rev-vdW-DF2 predicts that ordered GeSe₀.₅Te₀.₅ in Pmn2₁, No. 31 has a ΔEf of -0.1 eV per atom.
SevenNet-0 (machine-learned potential) predicts that Ba₄YBiO₈ in Cmmm, No. 65 has a ΔEf of -2.5 eV per atom.
RPA@r2SCAN gives MgZnGa in I4mm, No. 107 (remark: doubtful: it includes the strain energy of another functional's geometry) a ΔEf of 0.0 eV per atom.
LAK gives Ge₇C in Pmm2, No. 25 (remark: doubtful: it includes the strain energy of another functional's geometry) a ΔEf of 0.3 eV per atom.
r2SCAN predicts that Ti₃NbCo₄ in R-3m, No. 166 (remark: doubtful) has a ΔEf of -0.3 eV per atom.
PBEsol gives In₂NBi in P3m1, No. 156 (remark: doubtful: it relaxed to a cell whose proportions differ from the given one's by over 8%) a ΔEf of 0.1 eV per atom.
r2SCAN gives KInBiH in P3m1 (remark: doubtful: it includes the strain energy of another functional's geometry) a ΔEf of -0.3 eV per atom.
PBEsol gives SrAg2Se2 in C2/c (remark: doubtful: it relaxed to a cell whose proportions differ from the given one's by over 8%) a ΔEf of -0.8 eV per atom.
PBEsol gives YbMnIn₅ in P4/mmm, No. 123 a ΔEf of -0.2 eV per atom.
vdW-DF2 predicts that Zr₅AlC₂ in P-6m2, No. 187 has a ΔEf of -0.6 eV per atom.
PBEsol gives AlB2-type CrB₂ a ΔEf of -0.4 eV per atom. When it is measured, the formation enthalpy is -125.5 kJ/mol (hexagonal, 298 K).
r2SCAN gives Cd₃SnSe₂Te₂ in P4mm, No. 99 a ΔEf of -0.5 eV per atom.
PBEsol gives Cu4Ge2Se3S3 in Pmm2 (Pmm2 order with 50% unlike pairs) a ΔEf of -0.2 eV per atom.
MS1 gives ordered KInAs₀.₇₅P₀.₂₅ in P1, No. 1 (remark: doubtful: it includes the strain energy of another functional's geometry) a ΔEf of -0.5 eV per atom.
PBEsol gives MgYIr₄ in F-43m, No. 216 a ΔEf of -0.5 eV per atom.
r2SCAN+SOC predicts that Ga5SeS4 in Immm has a ΔEf of -0.4 eV per atom.
PBEsol predicts that Ti₄N₃O in Cmmm, No. 65 has a ΔEf of -2.1 eV per atom.
r2SCAN gives ordered Mg₀.₅Zn₀.₂₅Cd₀.₂₅Se₀.₂₅Te₀.₇₅ in Pm, No. 6 a ΔEf of -0.9 eV per atom.
LDA gives Pt₃Fe₃Cu₂ in Cmmm, No. 65 (remark: doubtful: it includes the strain energy of another functional's geometry) a ΔEf of 0.0 eV per atom.
SCAN+rVV10 gives C₆H₁₄Cl₄CoN₂ in P2₁/c, No. 14 (remark: doubtful: it includes the strain energy of another functional's geometry) a ΔEf of -0.4 eV per atom.
WC gives Cu₃In₂Ag in Amm2, No. 38 (remark: doubtful: it includes the strain energy of another functional's geometry) a ΔEf of 0.1 eV per atom.
MACE-MPA-0 (machine-learned potential) predicts that Zr6IrSb2 in P-62m has a ΔEf of -0.7 eV per atom.
PBEsol predicts that HfAlGe in Cmcm, No. 63 has a ΔEf of -0.5 eV per atom.
SevenNet-0 (machine-learned potential) predicts that V2FeIr9 in P4/mmm (remark: not the ground state) has a ΔEf of -0.3 eV per atom.
r2SCAN predicts that PbLaPSe in R3m has a ΔEf of -1.3 eV per atom.
vdW-DF-cx gives SrAg2F8 in I422 a ΔEf of -1.9 eV per atom.
r2SCAN predicts that La2Pd2Cd in P4/mbm has a ΔEf of -0.8 eV per atom.
MACE-MPA-0 (machine-learned potential) predicts that K₂LaRuO₆ in Fm-3m, No. 225 has a ΔEf of -1.9 eV per atom.
rev-vdW-DF2 predicts that Sb2Ga2SSe5 in Cm has a ΔEf of -0.4 eV per atom.
RPA@r2SCAN gives NbIr₂Co in P4/mmm, No. 123 a ΔEf of -0.5 eV per atom.
HSE06 predicts that Mg₄Au₃Pb in R-3m, No. 166 (remark: doubtful: it includes the strain energy of another functional's geometry) has a ΔEf of -0.4 eV per atom.
PBEsol predicts that CoAg2Sn4 in C2/m has a ΔEf of -0.1 eV per atom.